NiAs-type BaO (P63/mmc) (at 4 GPa) was studied in GLLB-SC (remark: doubtful), where its hole eff. mass (directional harmonic avg.) equals 1.031 mₑ. A 2D form of ordered GeSe0.5Te0.5 was studied in rev-vdW-DF2, where its hole eff. mass (directional harmonic avg.) equals 0.118 mₑ. Within r2SCAN+D3(BJ), Cu2SO4 (P2/c) is found to have a hole eff. mass (directional harmonic avg.) of 1.775 mₑ. Mg4Nb2O9 (P3) was studied in GGA-PBEsol, where its hole eff. mass (directional harmonic avg.) equals 1.486 mₑ and its E − E(P-3c1 ordering) equals 97.37 meV atom⁻¹.